Calculated properties

Ca3Ti2O7 (space group Cmc21), Na on Ca's site | derived from HSE06, and from the study of a defect (r2SCAN, against HSE06's band edges) | distance from the dopant's acceptor transition level to the nearer of the VBM and CBM 0.96 eV
Rb3TlCu2Nb2O2Te6 (space group P21), Sb on Te's site | derived from HSE06, and from the study of a defect (r2SCAN, against HSE06's band edges, with one trapped carrier's self-interaction removed) | distance from the dopant's acceptor transition level to the nearer of the VBM and CBM 0.77 eV
AlIrI₂Br₄ (space group P1̄, No. 2), beryllium substitutional on aluminum | derived from HSE06, and from the study of a defect (r2SCAN+rVV10, against HSE06's band edges, with one trapped carrier's self-interaction removed) | distance from the dopant's acceptor transition level to the nearer of the VBM and CBM 1.28 eV
Ca₅Ge₃O₁₁ (space group C2/m, No. 12), sodium substitutional on calcium | derived from HSE06, and from the study of a defect (r2SCAN, against HSE06's band edges, with one trapped carrier's self-interaction removed) | distance from the dopant's acceptor transition level to the nearer of the VBM and CBM 1.49 eV